When the (11-20) surface of O2Pu2S [P-3m1] (film thickness 7.6 Å) is calculated with PBEsol+SOC (remark: doubtful), the work function Φ is 2.85 eV.
We ran r2SCAN+D4 on a neutral Zn vacancy in Ag4Zn3 [Cmmm] (28-atom cell) and found that its electronic DOS in a window of about ±0.4 eV centered on the Fermi energy is 0.290 states/eV per atom.